Relaxed structures from a DFT study of these cases:
- C on O's site with added H near the interface of amorphous Al2O3 on bixbyite In2O3(001)
- C on O's site near the interface of amorphous Al2O3 on bixbyite In2O3(001)

They can include metastable forms and reference structures, such as a clean host or a free molecule. Learned potentials proposed many of the starting structures, and made any amorphous part.

A periodic cell (Al44CHIn48O137, charge +5), relaxed in r2SCAN:
231
Lattice="10.1571 0 0 0 10.1571 0 0 0 26.5713" pbc="T T T"
O 6.565 4.112 0.068
O 2.008 4.539 0.35
O 3.907 9.486 0.34
In 2.699 7.805 0.974
In 7.908 2.734 1.104
In 0.106 4.993 1.106
In 0.233 9.854 1.073
In 5.316 0.592 1.241
In 7.626 7.775 1.158
In 2.733 2.788 1.267
In 5.369 5.454 1.267
O 9.332 1.272 2.072
O 6.328 9.122 2.132
O 4.24 4.046 2.232
O 1.219 6.47 2.154
O 4.024 6.812 2.344
O 1.738 9.195 2.419
O 8.761 4.158 2.48
O 6.807 6.365 2.534
O 9.093 8.69 2.473
O 3.696 1.345 2.551
O 6.532 1.776 2.606
O 1.403 3.65 2.712
In 7.838 0.15 3.298
In 2.677 5.273 3.3
In 0.494 7.79 3.645
In 5.521 7.787 3.65
In 9.989 2.693 3.659
In 4.946 2.694 3.751
In 2.675 0.178 3.982
In 7.802 5.244 4.043
O 1.353 1.719 4.825
O 6.449 3.712 4.825
O 9.118 6.827 4.798
O 4.013 8.739 4.779
O 6.797 9.224 4.848
O 8.748 1.286 4.854
O 3.673 4.18 4.913
O 1.757 6.378 4.898
O 6.309 6.47 5.245
O 1.265 9.126 5.22
O 4.104 1.368 5.283
O 9.219 4.048 5.258
In 0.152 0.513 6.173
In 2.684 2.746 6.174
In 7.784 2.713 6.173
In 5.219 4.936 6.215
In 0.177 5.605 6.171
In 2.678 7.804 6.207
In 7.753 7.801 6.158
In 5.229 9.979 6.162
O 9.18 9.141 7.147
O 6.333 1.373 7.157
O 1.276 4.09 7.204
O 4.114 6.465 7.295
O 6.789 4.128 7.539
O 8.749 6.386 7.54
O 1.71 1.326 7.562
O 9.095 1.743 7.63
O 6.41 8.758 7.625
O 3.65 9.237 7.576
O 4.004 3.697 7.69
O 1.361 6.845 7.676
In 7.742 0.179 8.312
In 2.684 5.285 8.407
In 0.485 2.739 8.671
In 5.559 2.687 8.674
In 9.934 7.815 8.681
In 4.862 7.858 8.742
In 7.799 5.239 8.999
In 2.66 0.228 9.053
O 9.133 3.697 9.828
O 6.406 6.813 9.827
O 1.279 8.834 9.84
O 6.775 1.246 9.936
O 4.019 1.78 9.947
O 8.653 9.22 9.886
O 1.734 4.211 9.981
O 6.378 4.009 10.25
O 3.622 6.442 10.177
O 1.22 1.444 10.343
O 9.166 6.487 10.354
O 4.042 9.197 10.375
In 5.287 5.512 11.107
In 0.001 10.067 11.148
In 7.782 2.681 11.171
In 2.661 2.761 11.249
In 0.146 4.946 11.201
In 7.667 7.818 11.196
In 5.207 0.564 11.276
In 2.575 7.947 11.258
O 9.122 1.369 12.343
O 4.113 4.193 12.256
O 6.194 9.108 12.303
O 1.307 6.48 12.354
O 8.754 4.123 12.512
O 8.945 8.8 12.574
O 1.444 9.308 12.595
O 6.396 1.849 12.655
O 1.39 3.722 12.744
O 6.568 6.256 12.685
O 3.578 1.473 12.838
In 7.62 0.14 13.407
In 2.693 5.311 13.382
O 3.622 7.567 13.522
In 9.981 2.748 13.712
In 0.293 7.852 13.656
In 4.903 2.848 13.803
In 5.722 7.705 13.963
In 2.498 0.234 14.089
In 7.875 5.145 14.059
O 9.017 6.77 14.613
C 3.156 8.323 14.659
O 3.888 4.652 14.908
O 0.961 1.404 15.005
O 7.095 8.924 14.963
O 8.418 1.273 15.138
O 6.545 3.646 15.095
O 5.556 1.185 15.239
O 2.116 7.527 15.238
O 9.261 3.931 15.268
O 4.244 8.492 15.514
O 6.575 6.367 15.619
O 9.825 9.076 15.684
Al 6.984 2.03 15.789
Al 8.051 7.699 15.757
Al 9.823 0.669 15.967
O 1.675 3.689 16.234
Al 4.694 10.14 16.22
O 3.174 0.858 16.314
H 0.319 8.74 16.323
Al 6.15 4.819 16.409
Al 3.216 4.54 16.518
Al 0.041 4.452 16.626
Al 1.897 1.948 16.799
O 0.301 6.119 16.903
Al 1.754 7.004 16.94
O 4.772 3.903 17.18
O 0.442 1.083 17.518
O 7.197 2.001 17.533
O 7.604 4.815 17.459
O 8.325 7.74 17.504
O 2.954 5.909 17.617
O 5.668 9.706 17.598
O 1.212 8.338 17.995
O 9.785 3.732 18.251
O 2.463 2.798 18.395
Al 7.811 6.287 18.431
Al 7.994 3.321 18.492
Al 4.215 3.109 18.677
Al 9.711 8.029 18.675
Al 6.461 0.755 18.759
Al 5.638 8.308 18.822
O 3.928 7.98 18.9
O 6.223 6.617 19.061
Al 0.588 0.714 19.321
O 4.91 1.628 19.335
Al 1.078 3.567 19.376
Al 2.421 8.693 19.395
Al 3.239 6.136 19.508
O 9.548 9.548 19.581
O 2.26 0.233 19.696
O 6.833 3.879 19.678
O 4.256 4.519 19.711
O 9.013 6.735 19.674
O 6.647 9.393 19.779
O 7.676 1.456 19.957
O 0.273 2.21 20.218
O 1.83 4.917 20.164
O 1.955 7.293 20.306
Al 5.928 5.353 20.539
Al 3.997 0.961 20.844
Al 8.123 9.857 20.794
Al 6.563 2.595 20.977
O 4.383 6.419 21.062
O 3.131 2.416 21.502
Al 3.773 4.106 21.484
Al 8.603 6.752 21.459
O 5.61 1.238 21.742
Al 9.367 2.298 21.718
O 7.259 5.704 21.667
Al 1.645 6.129 21.727
O 3.713 9.507 21.723
O 5.495 3.959 21.794
O 7.91 8.369 21.86
O 9.169 0.553 22.034
O 7.842 3.015 22.084
O 10.07 6.066 22.141
Al 4.034 7.734 22.227
O 0.23 3.404 22.602
O 2.557 4.664 22.604
O 1.492 0.979 22.932
Al 1.892 2.843 22.896
O 2.446 7.334 22.862
Al 6.95 4.257 23.129
Al 2.928 10.152 23.208
Al 0.022 0.065 23.443
Al 6.954 8.309 23.431
Al 5.755 1.196 23.52
O 5.231 7.79 23.51
Al 9.995 4.925 23.552
O 0.132 8.554 23.948
O 6.936 10.049 23.998
O 4.109 0.946 24.083
O 6.179 2.768 24.139
O 6.137 5.45 24.147
O 8.426 4.664 24.2
O 7.981 7.353 24.453
O 1.746 3.174 24.649
O 0.936 5.855 24.61
Al 1.782 7.706 24.579
O 2.516 9.357 24.657
O 9.53 1.086 24.784
Al 4.858 6.381 24.931
O 4.164 4.607 25.338
Al 2.395 4.909 25.272
Al 7.48 5.769 25.337
Al 7.962 0.393 25.403
Al 9.46 7.787 25.426
O 3.164 6.82 25.473
Al 0.521 2.272 25.607
Al 5.32 3.283 25.6
Al 3.252 0.491 25.763
O 6.045 6.764 26.304
O 0.904 8.087 26.324
O 8.63 9.177 26.313
O 4.255 2.023 26.424
O 1.629 1.178 26.539
O 6.95 1.248 26.488
O 9.636 3.274 26.546
O 8.818 6.357 26.567

A periodic cell (Al44CHIn48O137, charge +5), relaxed in r2SCAN:
231
Lattice="10.1571 0 0 0 10.1571 0 0 0 26.5713" pbc="T T T"
O 6.564 4.118 0.064
O 2.005 4.539 0.349
O 3.908 9.493 0.343
In 2.703 7.808 0.976
In 7.908 2.739 1.101
In 0.105 5 1.101
In 0.234 9.854 1.072
In 5.32 0.595 1.24
In 7.626 7.776 1.158
In 2.734 2.79 1.269
In 5.367 5.455 1.265
O 9.332 1.272 2.069
O 6.328 9.122 2.132
O 4.244 4.045 2.237
O 1.223 6.468 2.155
O 4.026 6.811 2.346
O 1.739 9.194 2.419
O 8.766 4.156 2.479
O 6.809 6.36 2.534
O 9.096 8.687 2.473
O 3.7 1.344 2.552
O 6.537 1.776 2.606
O 1.408 3.648 2.717
In 7.841 0.146 3.294
In 2.682 5.269 3.301
In 0.497 7.785 3.644
In 5.527 7.778 3.648
In 9.994 2.686 3.655
In 4.949 2.688 3.752
In 2.684 0.168 3.98
In 7.804 5.234 4.042
O 1.36 1.71 4.823
O 6.455 3.701 4.829
O 9.126 6.811 4.792
O 4.018 8.726 4.779
O 6.806 9.211 4.844
O 8.757 1.274 4.851
O 3.677 4.171 4.92
O 1.762 6.365 4.901
O 6.31 6.457 5.248
O 1.276 9.113 5.219
O 4.112 1.356 5.282
O 9.225 4.034 5.258
In 0.163 0.499 6.166
In 2.691 2.732 6.175
In 7.792 2.697 6.17
In 5.224 4.92 6.221
In 0.186 5.586 6.172
In 2.685 7.787 6.209
In 7.764 7.784 6.151
In 5.238 9.965 6.156
O 6.344 1.355 7.149
O 9.197 9.12 7.137
O 1.282 4.072 7.218
O 4.115 6.438 7.313
O 6.793 4.106 7.545
O 8.756 6.365 7.53
O 1.724 1.305 7.558
O 9.109 1.726 7.624
O 6.424 8.741 7.615
O 3.665 9.214 7.568
O 4.008 3.675 7.7
O 1.373 6.819 7.68
In 7.762 0.155 8.296
In 2.688 5.259 8.429
In 0.499 2.711 8.674
In 5.567 2.663 8.673
In 4.885 7.83 8.73
In 9.943 7.79 8.675
In 2.671 0.199 9.043
In 7.801 5.22 8.995
O 9.142 3.672 9.826
O 6.406 6.774 9.812
O 1.3 8.805 9.828
O 6.801 1.223 9.908
O 8.663 9.189 9.877
O 4.037 1.748 9.962
O 1.746 4.181 10.015
O 3.618 6.377 10.24
O 1.232 1.412 10.333
O 6.375 3.969 10.271
O 9.169 6.45 10.329
O 4.069 9.147 10.345
In 5.302 5.479 11.135
In 0.017 10.03 11.142
In 5.257 0.489 11.227
In 7.816 2.646 11.159
In 0.124 4.918 11.213
In 7.681 7.773 11.194
In 2.663 2.711 11.265
In 2.591 7.933 11.265
O 9.165 1.346 12.349
O 1.265 6.478 12.344
O 6.231 9.079 12.309
O 4.173 4.158 12.413
O 8.724 4.105 12.536
O 6.465 1.746 12.605
O 6.606 6.279 12.631
O 8.981 8.755 12.55
O 1.471 9.289 12.572
O 3.595 1.412 12.809
O 1.387 3.69 12.757
In 2.646 5.307 13.319
In 7.688 0.08 13.414
O 3.657 7.559 13.502
In 5.005 2.655 13.745
In 9.95 2.741 13.749
In 0.316 7.851 13.703
In 5.776 7.7 13.99
In 2.498 0.2 14.084
In 7.788 5.142 14.08
O 8.936 6.754 14.608
C 3.175 8.303 14.647
O 1.007 1.416 14.999
H 4.561 5.534 15.049
O 7.14 8.876 15.003
O 6.505 3.489 15.101
O 3.709 4.987 15.055
O 5.606 1.056 15.194
O 8.485 1.218 15.165
O 2.141 7.511 15.21
O 9.195 3.937 15.275
O 6.062 6.039 15.389
O 4.25 8.479 15.518
O 9.917 9.022 15.549
Al 8.465 8.009 15.74
Al 7.02 1.907 15.798
Al 9.925 0.54 15.937
O 1.63 3.729 16.186
Al 4.676 10.115 16.23
O 3.208 0.915 16.311
Al 6.126 4.652 16.438
Al 10.15 4.497 16.604
Al 1.881 1.977 16.747
Al 3.093 4.598 16.68
O 0.259 6.168 16.86
Al 1.672 7.127 16.921
O 4.676 3.876 17.162
O 7.583 4.854 17.423
O 0.466 1.087 17.5
O 7.16 2.024 17.538
O 8.325 7.813 17.486
O 5.654 9.723 17.614
O 2.843 6 17.689
O 1.222 8.377 18.087
O 9.762 3.78 18.243
O 2.429 2.887 18.351
Al 7.806 6.346 18.38
Al 7.986 3.34 18.488
Al 4.181 3.111 18.694
Al 9.705 8.095 18.673
Al 6.439 0.773 18.775
Al 5.631 8.331 18.838
O 3.929 8.016 18.959
O 6.226 6.645 19.052
Al 0.597 0.743 19.302
O 4.883 1.639 19.341
Al 1.047 3.614 19.378
Al 3.207 6.179 19.535
Al 2.417 8.723 19.455
O 9.001 6.776 19.647
O 9.536 9.601 19.591
O 2.271 0.279 19.724
O 6.809 3.898 19.654
O 4.236 4.545 19.693
O 6.644 9.416 19.791
O 7.659 1.486 19.956
O 0.258 2.239 20.201
O 1.812 4.94 20.194
O 1.967 7.325 20.379
Al 5.924 5.374 20.522
Al 3.963 0.977 20.849
Al 8.118 9.884 20.801
Al 6.544 2.618 20.973
O 4.376 6.412 21.082
Al 8.596 6.771 21.436
O 3.119 2.452 21.495
Al 3.761 4.151 21.481
O 5.591 1.256 21.74
Al 9.358 2.321 21.711
O 7.253 5.722 21.653
O 3.7 9.515 21.733
O 5.486 3.978 21.78
Al 1.636 6.15 21.766
O 7.911 8.387 21.859
O 9.159 0.58 22.042
O 7.833 3.044 22.069
O 10.054 6.084 22.145
Al 4.026 7.742 22.235
O 0.224 3.418 22.603
O 2.553 4.683 22.627
O 1.492 0.989 22.929
Al 1.889 2.859 22.894
O 2.451 7.345 22.9
Al 6.938 4.277 23.119
Al 2.922 -0.001 23.22
Al 0.018 0.081 23.442
Al 6.952 8.321 23.428
Al 5.748 1.208 23.516
O 5.228 7.808 23.515
Al 9.98 4.938 23.552
O 0.128 8.569 23.952
O 6.934 10.063 23.994
O 4.107 0.951 24.088
O 6.17 2.782 24.13
O 6.127 5.466 24.142
O 8.412 4.673 24.198
O 7.974 7.364 24.455
O 0.927 5.859 24.614
Al 1.778 7.721 24.6
O 1.747 3.175 24.65
O 2.504 9.375 24.675
O 9.53 1.094 24.79
Al 4.851 6.395 24.935
O 4.161 4.619 25.343
Al 2.389 4.91 25.269
Al 7.471 5.778 25.335
Al 7.96 0.401 25.401
Al 9.453 7.796 25.424
O 3.16 6.832 25.492
Al 0.522 2.278 25.61
Al 5.316 3.292 25.596
Al 3.252 0.502 25.77
O 6.041 6.77 26.307
O 0.896 8.09 26.33
O 8.625 9.184 26.315
O 4.255 2.032 26.426
O 1.629 1.187 26.549
O 6.947 1.257 26.485
O 9.632 3.282 26.544
O 8.814 6.362 26.564

A periodic cell (Al44CHIn48O137, charge +6, net moment 1 μB), relaxed in r2SCAN:
231
Lattice="10.1571 0 0 0 10.1571 0 0 0 26.5713" pbc="T T T"
O 6.537 4.153 0.05
O 8.867 6.332 0.004
O 1.629 1.277 0.133
O 1.939 4.446 0.21
O 3.944 9.591 0.361
In 7.912 2.765 1.105
In 2.826 7.865 1.101
In 0.268 9.883 1.133
In 0.146 4.994 1.157
In 7.668 7.802 1.184
In 5.369 0.637 1.252
In 2.745 2.813 1.325
In 5.448 5.491 1.352
O 9.345 1.304 2.071
O 6.37 9.152 2.142
O 4.25 4.083 2.221
O 1.317 6.478 2.152
O 4.111 6.833 2.433
O 1.79 9.216 2.437
O 8.777 4.173 2.473
O 9.146 8.707 2.484
O 3.742 1.379 2.559
O 6.564 1.815 2.604
O 6.891 6.398 2.561
O 1.403 3.721 2.697
In 7.87 0.176 3.309
In 2.729 5.298 3.355
In 10.018 2.709 3.667
In 0.541 7.79 3.66
In 5.595 7.821 3.7
In 4.98 2.716 3.766
In 2.73 0.199 4.007
In 7.851 5.255 4.073
O 8.791 1.3 4.846
O 1.396 1.739 4.801
O 6.49 3.727 4.813
O 9.164 6.836 4.794
O 4.054 8.763 4.783
O 3.714 4.18 4.912
O 1.786 6.392 4.909
O 6.85 9.243 4.854
O 1.308 9.14 5.209
O 4.148 1.382 5.286
O 9.261 4.054 5.251
O 6.362 6.478 5.255
In 0.192 0.518 6.167
In 2.721 2.745 6.184
In 7.82 2.716 6.171
In 5.261 4.943 6.223
In 0.212 5.611 6.185
In 2.714 7.816 6.211
In 7.803 7.809 6.168
In 5.268 9.989 6.174
O 6.382 1.374 7.139
O 9.229 9.139 7.135
O 1.308 4.085 7.188
O 4.139 6.464 7.257
O 1.743 1.316 7.542
O 6.825 4.122 7.516
O 8.784 6.376 7.526
O 9.132 1.739 7.609
O 6.449 8.763 7.608
O 3.688 9.231 7.562
O 4.04 3.697 7.678
O 1.396 6.853 7.675
In 7.787 0.175 8.306
In 2.712 5.277 8.392
In 0.513 2.73 8.657
In 5.591 2.668 8.655
In 4.909 7.838 8.714
In 9.959 7.803 8.677
In 2.689 0.197 9.032
In 7.83 5.221 8.983
O 9.149 3.669 9.81
O 6.447 6.789 9.777
O 6.804 1.216 9.919
O 4.059 1.717 9.881
O 1.295 8.818 9.867
O 8.694 9.207 9.866
O 1.742 4.194 9.961
O 3.651 6.398 10.103
O 6.401 3.979 10.213
O 1.25 1.397 10.304
O 9.209 6.466 10.331
O 4.079 9.135 10.357
In 5.308 5.488 11.057
In 0.045 10.052 11.149
In 5.245 0.506 11.244
In 2.705 2.716 11.155
In 7.796 2.66 11.15
In 0.132 4.901 11.198
In 7.712 7.788 11.162
In 2.589 7.869 11.188
O 4.143 4.127 12.17
O 9.15 1.342 12.332
O 6.244 9.06 12.303
O 1.347 6.432 12.389
O 8.707 4.119 12.509
O 9.031 8.813 12.516
O 6.447 1.795 12.636
O 6.611 6.234 12.581
O 3.664 1.423 12.734
O 1.342 3.552 12.669
O 1.679 9.219 12.756
In 2.645 5.073 13.293
In 7.668 0.127 13.403
In 9.883 2.744 13.722
In 4.96 2.796 13.748
In 0.296 7.829 13.652
O 3.696 7.078 13.942
In 5.919 7.661 13.941
In 2.43 0.491 14.049
In 7.781 5.131 14.079
O 8.859 6.821 14.5
O 3.758 4.295 14.832
C 3.347 7.897 14.841
O 7.126 8.96 15.006
O 0.897 1.479 15.055
O 6.508 3.576 15.136
O 5.559 1.175 15.234
O 8.435 1.242 15.191
O 9.186 3.959 15.235
O 4.237 8.769 15.186
O 2.151 7.962 15.309
O 6.228 6.231 15.478
O 9.901 8.991 15.586
Al 8.413 8.005 15.716
Al 6.99 1.987 15.814
Al 9.848 0.517 15.959
Al 4.656 0.084 16.227
O 3.091 0.864 16.172
O 1.586 3.718 16.354
Al 3.138 4.544 16.427
Al 6.01 4.772 16.38
Al 10.107 4.489 16.583
O 0.229 6.171 16.644
Al 1.815 1.933 16.787
Al 1.523 7.208 16.886
O 3.039 6.239 16.984
O 4.613 4.003 17.284
O 7.468 4.867 17.42
O 0.436 0.981 17.521
O 8.284 7.814 17.466
O 7.072 2.008 17.573
O 5.52 9.736 17.641
H 3.59 6.705 17.683
O 9.61 3.693 18.138
O 1.122 8.223 18.249
Al 7.693 6.369 18.326
O 2.389 2.616 18.417
Al 7.845 3.394 18.433
Al 9.573 8.102 18.715
Al 6.357 0.775 18.804
Al 4.066 3.143 18.759
O 3.772 7.949 18.776
Al 5.482 8.31 18.868
O 6.13 6.64 19.012
Al 0.95 3.555 19.157
Al 0.603 0.676 19.314
O 1.611 5.109 19.302
O 4.827 1.669 19.414
O 8.869 6.762 19.63
Al 2.357 8.577 19.571
O 9.458 9.598 19.623
O 6.697 3.892 19.674
O 2.228 0.149 19.819
O 6.534 9.397 19.807
O 4.066 4.443 19.943
O 7.603 1.45 20.024
O 0.235 2.214 20.14
Al 2.853 5.865 20.272
Al 5.859 5.404 20.529
O 1.944 7.369 20.778
Al 8.036 9.875 20.808
Al 3.974 0.931 20.915
Al 6.523 2.624 21.002
O 4.508 6.582 21.035
Al 8.523 6.758 21.401
Al 9.286 2.253 21.59
O 3.089 2.381 21.706
Al 3.809 3.979 21.713
O 7.201 5.714 21.676
O 3.842 9.485 21.724
O 5.586 1.284 21.792
O 5.506 3.989 21.896
O 7.883 8.377 21.877
O 7.854 3.087 22.048
O 2.557 5.15 21.982
O 9.108 0.544 22.065
O 9.972 6.103 22.135
Al 4.207 7.795 22.226
Al 1.506 6.596 22.441
O 0.267 3.267 22.518
O 1.488 0.622 22.769
Al 1.731 2.359 22.873
Al 6.955 4.292 23.13
O 2.647 7.815 23.187
Al 2.928 9.823 23.298
Al 9.956 4.796 23.375
Al 10.137 10.095 23.429
Al 7.007 8.316 23.477
Al 5.749 1.161 23.559
O 5.302 7.791 23.587
O 0.195 8.416 23.964
O 6.984 10.051 24.023
O 4.13 0.74 24.091
O 6.169 2.753 24.137
O 8.463 4.649 24.191
O 6.17 5.437 24.23
O 1.201 5.679 24.171
O 1.781 2.952 24.539
O 8.003 7.345 24.497
O 9.599 1.018 24.789
Al 1.907 7.943 24.931
O 2.257 9.653 24.906
O 4.075 4.649 25.034
Al 4.89 6.454 24.975
Al 2.341 4.655 25.143
Al 7.994 0.403 25.427
Al 7.52 5.743 25.381
Al 5.297 3.393 25.525
Al 9.456 7.779 25.473
Al 0.513 2.232 25.673
O 3.281 7.021 25.659
Al 3.275 0.633 25.818
O 8.669 9.187 26.331
O 4.243 2.147 26.371
O 6.084 6.777 26.355
O 0.88 8.003 26.41
O 6.984 1.264 26.498
O 9.607 3.303 26.5

A periodic cell (Al44CHIn48O137, charge +6, net moment 1 μB), relaxed in r2SCAN:
231
Lattice="10.1571 0 0 0 10.1571 0 0 0 26.5713" pbc="T T T"
O 8.873 6.328 0.01
O 1.631 1.27 0.132
O 6.537 4.142 0.062
O 1.943 4.445 0.211
O 3.947 9.589 0.373
In 7.915 2.761 1.11
In 2.824 7.864 1.098
In 0.269 9.883 1.138
In 0.148 4.99 1.159
In 7.667 7.8 1.187
In 5.37 0.639 1.259
In 2.747 2.812 1.326
In 5.447 5.489 1.354
O 9.348 1.302 2.086
O 4.247 4.086 2.232
O 1.312 6.476 2.163
O 6.372 9.152 2.151
O 4.108 6.836 2.438
O 1.789 9.214 2.447
O 8.776 4.174 2.482
O 9.144 8.707 2.492
O 3.741 1.381 2.57
O 6.562 1.817 2.615
O 6.886 6.4 2.57
O 1.405 3.719 2.703
In 7.869 0.177 3.318
In 2.725 5.301 3.362
In 10.014 2.714 3.675
In 0.538 7.793 3.667
In 5.588 7.826 3.705
In 4.977 2.721 3.775
In 2.722 0.205 4.016
In 7.846 5.26 4.08
O 1.39 1.748 4.817
O 6.482 3.737 4.827
O 9.158 6.844 4.807
O 4.048 8.768 4.8
O 8.783 1.308 4.86
O 3.709 4.19 4.927
O 1.785 6.4 4.922
O 6.841 9.251 4.866
O 1.3 9.148 5.222
O 4.138 1.391 5.299
O 9.255 4.062 5.264
O 6.352 6.487 5.268
In 0.183 0.528 6.179
In 7.812 2.727 6.183
In 2.713 2.758 6.197
In 5.252 4.955 6.238
In 0.205 5.621 6.196
In 2.704 7.828 6.229
In 7.793 7.818 6.179
In 5.259 9.999 6.185
O 9.217 9.151 7.148
O 6.368 1.387 7.154
O 1.302 4.1 7.205
O 4.131 6.477 7.292
O 6.815 4.134 7.531
O 8.775 6.389 7.539
O 1.733 1.333 7.558
O 9.122 1.751 7.624
O 6.435 8.776 7.623
O 3.675 9.25 7.583
O 4.029 3.714 7.699
O 1.385 6.862 7.689
In 7.774 0.189 8.317
In 2.701 5.295 8.417
In 0.501 2.749 8.671
In 5.579 2.683 8.673
In 9.948 7.817 8.693
In 4.892 7.864 8.738
In 7.82 5.238 8.997
In 2.672 0.222 9.053
O 9.139 3.688 9.824
O 6.428 6.809 9.787
O 6.791 1.238 9.93
O 4.038 1.751 9.918
O 1.287 8.837 9.86
O 8.67 9.214 9.876
O 1.731 4.216 9.978
O 6.392 4 10.225
O 3.632 6.431 10.164
O 1.229 1.431 10.324
O 9.186 6.482 10.346
O 4.058 9.172 10.377
In 5.305 5.507 11.074
In 2.676 2.745 11.2
In 7.782 2.681 11.17
In 0.122 4.926 11.214
In 7.68 7.803 11.19
In 2.582 7.924 11.235
In 0.013 10.073 11.151
In 5.231 0.536 11.264
O 4.133 4.152 12.186
O 9.126 1.366 12.34
O 6.216 9.091 12.313
O 1.324 6.471 12.356
O 8.704 4.132 12.518
O 8.982 8.825 12.528
O 6.411 1.822 12.643
O 6.596 6.264 12.591
O 1.532 9.305 12.636
O 1.353 3.658 12.7
O 3.611 1.448 12.775
In 2.683 5.206 13.287
In 7.637 0.135 13.415
O 3.674 7.451 13.548
In 0.281 7.857 13.644
In 9.915 2.754 13.719
In 4.919 2.804 13.776
In 5.837 7.662 13.974
In 2.468 0.346 14.059
In 7.777 5.139 14.089
O 8.89 6.806 14.5
C 3.24 8.162 14.613
O 3.775 4.421 14.826
O 0.93 1.434 15.002
O 7.107 8.937 14.999
O 6.485 3.539 15.132
O 2.064 7.745 15.123
O 5.543 1.117 15.219
O 8.429 1.238 15.186
O 9.193 3.949 15.23
O 6.271 6.189 15.447
O 4.229 8.523 15.447
O 9.887 8.994 15.569
Al 8.404 7.992 15.7
Al 6.964 1.948 15.812
Al 9.857 0.52 15.933
O 3.109 0.793 16.168
Al 4.671 10.13 16.218
O 1.609 3.693 16.325
Al 3.133 4.576 16.433
Al 6.01 4.75 16.375
Al 10.125 4.47 16.578
O 0.238 6.149 16.676
Al 1.85 1.901 16.76
Al 1.54 7.209 16.805
O 3.039 6.248 17.016
O 4.606 3.982 17.263
O 7.47 4.844 17.41
O 0.452 0.975 17.491
O 8.293 7.793 17.45
O 7.068 1.992 17.567
O 5.565 9.717 17.646
H 3.59 6.752 17.695
O 9.621 3.665 18.125
O 1.153 8.22 18.194
Al 7.715 6.346 18.316
O 2.401 2.588 18.396
Al 7.855 3.372 18.424
Al 4.073 3.123 18.746
Al 9.607 8.072 18.679
Al 6.37 0.759 18.804
O 3.806 7.939 18.785
Al 5.513 8.295 18.869
O 6.158 6.624 19.014
Al 0.96 3.52 19.144
Al 0.619 0.653 19.288
O 1.623 5.066 19.314
O 4.84 1.656 19.412
Al 2.37 8.558 19.538
O 8.897 6.744 19.613
O 9.478 9.57 19.597
O 6.719 3.879 19.673
O 2.239 0.126 19.805
O 6.549 9.385 19.821
O 4.085 4.425 19.931
O 7.624 1.439 20.017
O 0.248 2.184 20.128
Al 2.869 5.845 20.256
Al 5.88 5.392 20.525
O 1.958 7.351 20.753
Al 8.063 9.853 20.795
Al 3.991 0.918 20.911
Al 6.54 2.611 20.998
O 4.525 6.564 21.033
Al 8.544 6.744 21.384
Al 9.299 2.237 21.577
O 3.102 2.367 21.702
Al 3.826 3.966 21.7
O 7.222 5.7 21.674
O 3.858 9.479 21.729
O 5.599 1.277 21.791
O 5.522 3.978 21.893
O 7.907 8.36 21.872
O 2.576 5.136 21.976
O 9.126 0.526 22.054
O 7.869 3.068 22.051
O 9.99 6.094 22.128
Al 4.218 7.784 22.216
Al 1.525 6.58 22.422
O 0.279 3.257 22.505
O 1.501 0.615 22.776
Al 1.743 2.353 22.869
Al 6.97 4.281 23.128
O 2.654 7.803 23.176
Al 2.942 9.816 23.298
Al 9.97 4.787 23.365
Al 10.146 10.088 23.426
Al 7.021 8.305 23.468
Al 5.76 1.154 23.556
O 5.314 7.778 23.58
O 0.202 8.413 23.973
O 6.994 10.04 24.021
O 4.141 0.737 24.096
O 6.183 2.743 24.142
O 8.479 4.644 24.19
O 6.184 5.424 24.233
O 1.214 5.672 24.165
O 1.784 2.949 24.537
O 8.011 7.343 24.504
O 9.603 1.013 24.787
Al 1.913 7.929 24.922
O 2.277 9.636 24.907
O 4.085 4.641 25.04
Al 4.9 6.445 24.971
Al 2.349 4.65 25.143
Al 8 0.396 25.427
Al 7.535 5.741 25.377
Al 5.306 3.385 25.527
Al 9.465 7.777 25.478
Al 0.516 2.227 25.669
O 3.29 7.013 25.657
Al 3.283 0.624 25.819
O 8.678 9.184 26.339
O 4.249 2.141 26.379
O 6.092 6.769 26.357
O 0.891 7.995 26.413
O 6.993 1.252 26.508
O 9.613 3.292 26.509
